When the open step edge parallel to [11-2] between (111) terraces of CoSi<sub>2</sub> (cobalt disilicide) (cubic fluorite, unreconstructed, terrace termination: full Si-Co-Si layer, step height: one layer, vicinal plane: (153), terrace width: 5.6 Å, edge: lowest in PBEsol energy at midpoint μ, least coordinated edge atom: Si (CN 5), Si excess over bulk and terraces: 1 per period) is calculated with RPBE on rescaled PBEsol geometries (remark: such dipoles came out smaller than the few measured ones), the step dipole moment per repeat unit (positive when it reduces the work function) is 0.260 D.
We ran LDA on rescaled PBEsol geometries on the [010]-oriented step edge on the aluminum-terminated (100) face of NiAl (nickel monoaluminide) (Pm-3m, #221) (unreconstructed monolayer-high step on vicinal (501) with 14.3 Å wide terraces, second most favorable edge termination in PBEsol at the midpoint of the chemical potential range, 6-fold Al as its least coordinated atom, 0.5 extra Al atoms per step repeat over bulk plus terraces) (remark: such dipoles came out smaller than the few measured ones) and found that its step dipole moment per repeat unit (positive when it reduces the work function) is -0.068 D.